ωB97M-V without VV10//ωB97X-D3(BJ) run on gaseous NHF2, name: difluoroamine finished: dipole moment = 1.92 D, static isotropic electronic polarizability α_iso = 2.45 Å^3
scalar-relativistic r2SCAN run on isolated Na⁰–Tc⁰ atom pair, lowest state found, a positive value means Tc is the positive end of the dipole finished: dipole moment at R = 1.8 Å = -2.52 D, dipole moment at R = 2 Å = -2.43 D, dipole moment at R = 2.2 Å = -2.59 D, dipole moment at R = 2.4 Å = -2.86 D
ωB97M-V without VV10//ωB97X-D3(BJ) run on gaseous AlH2(OMe), name: dihydrido(methoxo)aluminium finished: dipole moment = 0.93 D
PBE0-D3(BJ) run on gaseous Pt(CO)3(PMe3) finished: dipole moment = 5.22 D, ε_HOMO = -6.21 eV, theoretical HOMO–LUMO gap = 5.73 eV, ZPVE = 363.1 kJ mol⁻¹, standard molar entropy at 298 K = 519 J/(mol K), wavenumber of the strongest IR-active mode in the harmonic approximation = 2093 cm-1
ωB97M-V without VV10//ωB97X-D3(BJ) run on gaseous ZrCl(OH)2, name: chlorodihydroxozirconium finished: dipole moment = 3.31 D
ωB97M-V without VV10//ωB97X-D3(BJ) run on gaseous SiHBrI, name: bromoiodosilyl radical finished: dipole moment = 0.82 D
PBE0-D3(BJ) run on gaseous [B(SH)3]2 finished: dipole moment = 0.29 D, ε_HOMO = -7.49 eV, theoretical HOMO–LUMO gap = 6.53 eV, ZPVE = 178.3 kJ mol⁻¹, standard molar entropy at 298 K = 501 J/(mol K), wavenumber of the strongest IR-active mode in the harmonic approximation = 779 cm-1
PBE0-D3(BJ) run on gaseous WF6(AsH3) finished: dipole moment = 0.24 D, ε_HOMO = -7.92 eV, theoretical HOMO–LUMO gap = 3.41 eV, ZPVE = 96.9 kJ mol⁻¹, standard molar entropy at 298 K = 509 J/(mol K), wavenumber of the strongest IR-active mode in the harmonic approximation = 715 cm-1
scalar-relativistic r2SCAN run on isolated Mg⁰–Cd⁰ atom pair, lowest state found, a positive value means Cd is the positive end of the dipole finished: dipole moment at R = 0.2 Å = -0.68 D, dipole moment at R = 0.25 Å = -1.56 D, dipole moment at R = 0.3 Å = -2.36 D, dipole moment at R = 0.35 Å = -2.32 D, dipole moment at R = 0.4 Å = -0.09 D, dipole moment at R = 0.45 Å = 0.27 D
PBE0-D3(BJ) run on gaseous PtMe2(PMe3)2 finished: dipole moment = 5.21 D, ε_HOMO = -5.89 eV, theoretical HOMO–LUMO gap = 5.50 eV, ZPVE = 796.1 kJ mol⁻¹, standard molar entropy at 298 K = 587 J/(mol K), wavenumber of the strongest IR-active mode in the harmonic approximation = 958 cm-1
ωB97M-V without VV10//ωB97X-D3(BJ) run on gaseous CrO, name: chromium monoxide finished: dipole moment = 4.42 D
scalar-relativistic r2SCAN run on isolated F⁰–Cu⁰ atom pair, lowest state found, a positive value means Cu is the positive end of the dipole finished: dipole moment at R = 0.45 Å = -0.76 D, dipole moment at R = 0.5 Å = -1.22 D, dipole moment at R = 0.6 Å = -1.98 D, dipole moment at R = 0.7 Å = -2.38 D, dipole moment at R = 0.8 Å = -2.14 D, dipole moment at R = 0.9 Å = -1.35 D